Computed values

Task: estimate the HSE06 on r2SCAN geometries result for an In atom (neighbours O at 2.04, 2.08, 2.09, 2.12 and 2.21 Å; nearest metal Zn at 2.92 Å; 3.35 Å from the defect) at interstitial H (charge 0; as H on metal; nearest metals Zn at 1.7 Å, Ga at 2.4 Å, Zn at 2.5 Å, Ga at 2.8 Å and In at 3.0 Å) in a-InGaZnO4 obtained at a quenching rate of 270 K ps⁻¹ (remark: a learned potential made the glass; the structure isn't a minimum in HSE06; this method's Ga and In couplings were 30 to 70% too small in two measured radicals; the isotropic part lacks core polarization; this form is never the stable one in HSE06).
Answer: ¹¹⁵In isotropic hyperfine coupling constant -44.4 MHz, ¹¹⁵In hyperfine coupling tensor principal component (smallest in magnitude) -42.4 MHz, middle eigenvalue of the In-115 hyperfine matrix (ordered by magnitude) -44.8 MHz and A_max(¹¹⁵In) (hyperfine principal value of largest magnitude) -45.9 MHz